Crystal, Case, Method, Remark, Result
silyl-transfer reaction MoO2F2 + SiHCl3 → MoO2(SiCl3)F + HF in the gas phase, -, PBE0-D3(BJ)//ωB97X-D3(BJ), not checked against measurements, "activation enthalpy at 298 K (from separated reactants, singlet path) 166.2 kJ/mol"
gas-phase reaction Sc(OiPr)3 → ScH(OiPr)2 + Me2CO, -, ωB97M-V//PBE0-D3(BJ), not checked against measurements; the saddle lies below the separated products; a lower saddle may have been missed, activation enthalpy at 298 K (one step) 115.9 kJ/mol; Gibbs energy of activation at 298 K and 1 bar (one step) 122 kJ/mol; Gibbs energy of activation at 500 K and 1 bar (one step) 127 kJ/mol; Gibbs energy of activation at 700 K and 1 bar (one step) 130 kJ/mol
gas-phase reaction SiH3Br → SiH2 + HBr, -, r2SCAN-D4//ωB97M-V, the same calculation in ωB97M-V missed its lab check on main-group barriers; the saddle lies below the separated products, activation enthalpy at 298 K (one step) 284.6 kJ/mol
gas-phase reaction IrCp(C2H4)2 + NH3 → Ir(NH2)(C2H4)2 + CpH, -, PBE0-D3(BJ), not checked against measurements; the saddle lies below the separated products; the barrier from the reactants' complex may be much higher, "activation enthalpy at 298 K (one step, from separated reactants) 143.2 kJ/mol; activation entropy at 298 K and 1 bar (one step, from separated reactants) -169 J/(mol K)"
gas-phase reaction Si(CH3)2(N(CH3)2)2 + C6H5OH → Si(CH3)2(OC6H5)(N(CH3)2) + HN(CH3)2, "second reactant: a molecular model of a phenolic hydroxyl; surface modeled: an oxidised carbon mask, or a resist", r2SCAN-D4//ωB97X-D3(BJ), "not checked against measurements; part of the path wasn't followed, so the barrier may be higher", "activation enthalpy at 298 K (from separated reactants, singlet path) 42.3 kJ/mol"
gas-phase formation of SiH(OCH3)3 and CH3OSiH2SiH3 from Si(OCH3)4 and Si2H6 via ligand exchange, -, ωB97M-V//ωB97X-D3(BJ), not checked against measurements, "activation enthalpy at 298 K (from separated reactants, singlet path) 106.4 kJ/mol"
gas-phase reaction C6H5NH2 + Si(OCH3)(OSiH3)3 → CH3OH + Si(OSiH3)3(NHC6H5), second reactant: a molecular model of a methoxy group; surface modeled: silica, ωB97M-V//ωB97X-D3(BJ), not checked against measurements, "activation enthalpy at 298 K (from separated reactants, singlet path) 117.8 kJ/mol"
the gas-phase reaction Si(NHMe)4 → SiH(NHMe)3 + HN=CH2, -, CCSD(T)//PBE0-D3(BJ), not checked against measurements, activation enthalpy at 298 K (one step) 331.6 kJ/mol
gas-phase reaction NiF2 + SiH4 → NiHF + SiH3F, -, PBE0-D3(BJ), not checked against measurements; oxidative addition wasn't searched, "activation enthalpy at 298 K (one step, from separated reactants) -1.6 kJ/mol; activation entropy at 298 K and 1 bar (one step, from separated reactants) -114 J/(mol K)"
gas-phase reaction Si(NHiPr)(NMe2)3 → Si(NH2)(NMe2)3 + propene, -, ωB97M(2)//PBE0-D3(BJ), not checked against measurements, activation enthalpy at 298 K (one step) 293.7 kJ/mol
gas-phase reaction AlH2F → AlH + HF, -, ωB97M(2)//PBE0-D3(BJ), not checked against measurements, activation enthalpy at 298 K (one step) 334.9 kJ/mol
the gas-phase reaction Al(NEtMe)3 → AlH(NEtMe)2 + MeN=CHMe, -, CCSD(T)//PBE0-D3(BJ), not checked against measurements, activation enthalpy at 298 K (one step) 162.8 kJ/mol
gas-phase reaction Sb(OEt)3 + H2O → Sb(OH)(OEt)2 + EtOH, -, CCSD(T)//PBE0-D3(BJ), not checked against measurements; the barrier from the reactants' complex may be much higher, "activation enthalpy at 298 K (one step, from separated reactants) 43.7 kJ/mol"
vapor-phase conversion of GeCl4 and SiH3 into GeCl3 and SiH3Cl by an abstraction mechanism, -, PBE0-D3(BJ)//ωB97X-D3(BJ), the same calculation in ωB97M-V missed its lab check on activation energies, "activation enthalpy at 298 K (from separated reactants, doublet path) 8.2 kJ/mol"
gas-phase oxidative addition MoCp2 + SiH2Cl2 → MoH(SiHCl2)Cp2, -, r2SCAN-D4//ωB97X-D3(BJ), the same calculation in ωB97M-V missed its lab check on activation energies, "activation enthalpy at 298 K (from separated reactants, triplet path) -9.3 kJ/mol"
gas-phase reaction CH2NH → HCN + H2, -, ωB97M(2)//PBE0-D3(BJ), the same calculation in ωB97M-V missed its lab check on main-group barriers, activation enthalpy at 298 K (one step) 407.1 kJ/mol
gas-phase reaction H2O + cyclo[OSiH2OSiH2] → HOSiH2OSiH2OH, second reactant: a molecular model of a siloxane ring of two Si; surface modeled: silica, r2SCAN-D4//ωB97X-D3(BJ), not checked against measurements, "activation enthalpy at 298 K (from separated reactants, singlet path) 32.8 kJ/mol"
gas-phase reaction MoO2HF → MoO2 + HF, -, PBE0-D3(BJ)//ωB97M-V, not checked against measurements; the saddle lies below the separated products; the products need a change of spin, activation enthalpy at 298 K (one step) 278.0 kJ/mol
gas-phase reaction BiEt3 → BiHEt2 + C2H4, -, r2SCAN-D4//PBE0-D3(BJ), not checked against measurements, activation enthalpy at 298 K (one step) 200.0 kJ/mol
gas-phase reaction Te(NiPr2)2 → TeH(NiPr2) + iPrN=CMe2, -, r2SCAN-D4//PBE0-D3(BJ), not checked against measurements; the program warned about an electronic state, activation enthalpy at 298 K (one step) 143.2 kJ/mol
the gas-phase reaction Mo(MeCp)(CO)2(NO) + C6H5OH → Mo(OC6H5)(CO)2(NO) + MeCpH, "second reactant: a molecular model of a phenolic hydroxyl; surface modeled: an oxidised carbon mask, or a resist; MeCpH: 1-methylcyclopentadiene", PBE0-D3(BJ)//ωB97X-D3(BJ), not checked against measurements; the saddle lies below the separated products, "activation enthalpy at 298 K (from separated reactants, singlet path) 103.5 kJ/mol"
gas-phase reaction Ti(NEt2)(OMe)3 → TiH(OMe)3 + EtN=CHMe, -, PBE0-D3(BJ), not checked against measurements, activation enthalpy at 298 K (one step) 178.3 kJ/mol; activation entropy at 298 K and 1 bar (one step) -27 J/(mol K)
gas-phase formation of GeHCl3 and SiHCl3 from GeCl4 and SiH2Cl2 via ligand exchange, -, CCSD(T)//ωB97X-D3(BJ), "not checked against measurements; its basis overbinds saddles with such heavy atoms, so the barrier is probably too low", "activation enthalpy at 298 K (from separated reactants, singlet path) 174.3 kJ/mol"
gas-phase reaction MoO2Br2 + Si(NH2)(OSiH3)3 → MoO2(NH2)Br + SiBr(OSiH3)3, second reactant: a molecular model of an amino group on oxide; surface modeled: silicon oxynitride, r2SCAN-D4//ωB97X-D3(BJ), "not checked against measurements; another of the model's groups binds in the highest saddle, which may lie too low", "activation enthalpy at 298 K (from separated reactants, singlet path) 32.3 kJ/mol"
Al(CH3)2Cl + HI → Al(CH3)ClI + CH4 (gas-phase protonolysis), -, ωB97M-V//ωB97X-D3(BJ), this method missed its lab check on activation energies, "activation enthalpy at 298 K (from separated reactants, singlet path) 18.9 kJ/mol"
gas-phase abstraction from SiH4 by atomic oxygen to form SiH3 and OH, -, ωB97M-V//ωB97X-D3(BJ), this method missed its lab check on activation energies; a structure keeps a stray imaginary mode, "activation enthalpy at 298 K (from separated reactants, triplet path) 1.7 kJ/mol"
gas-phase reaction SeHPh → Se + C6H6, -, ωB97M-V//PBE0-D3(BJ), not checked against measurements; the program warned about an electronic state; the products need a change of spin, activation enthalpy at 298 K (one step) 189.9 kJ/mol; Gibbs energy of activation at 298 K and 1 bar (one step) 193 kJ/mol; Gibbs energy of activation at 500 K and 1 bar (one step) 195 kJ/mol; Gibbs energy of activation at 700 K and 1 bar (one step) 198 kJ/mol
gas-phase ligand exchange SiCl4 + SiH2Cl2 → SiHCl3 + SiHCl3, -, PW6B95-D3(BJ)//ωB97X-D3(BJ), not checked against measurements, "activation enthalpy at 298 K (from separated reactants, singlet path) 169.9 kJ/mol"
gas-phase reaction La(iPrCp)3 + H2O → La(iPrCp)2(OH) + iPrCpH, -, ωB97M(2)//PBE0-D3(BJ), not checked against measurements; the saddle lies below the separated products; the barrier from the reactants' complex may be much higher, "activation enthalpy at 298 K (one step, from separated reactants) 36.0 kJ/mol"
In(CH3)3 + CH3OH → In(CH3O)(CH3)2 + CH4 (gas-phase protonolysis), -, r2SCAN-D4//ωB97X-D3(BJ), the same calculation in ωB97M-V missed its lab check on activation energies, "activation enthalpy at 298 K (from separated reactants, singlet path) 11.0 kJ/mol"
gas-phase reaction SnMe3(NEtMe) → SnHMe3 + MeN=CHMe, -, ωB97M(2)//PBE0-D3(BJ), not checked against measurements, activation enthalpy at 298 K (one step) 246.7 kJ/mol
gas-phase oxidative insertion of Rh(Me-amd)(CO)2 into NH3 to form RhH(Me-amd)(NH2)(CO)2, "Me-amd: N,N'-dimethylacetamidinate", r2SCAN-D4//ωB97X-D3(BJ), the same calculation in ωB97M-V missed its lab check on activation energies, "activation enthalpy at 298 K (from separated reactants, singlet path) 150.7 kJ/mol"